Computed values

- O vacancy in a TiN(111)/monoclinic HfO₂(001)/TiN(111) stack, interface #2, 0.9 Å from the electrode's outermost atomic layer, first shell of 1 Hf and 3 Ti, 6.3×10¹³/cm²: GGA-PBEsol (remark: one site in one model; the oxide holds a little charge at the Fermi level; only its sign was checked against measurements) shift in electron barrier height (positive if the EWF increases) 0.01 eV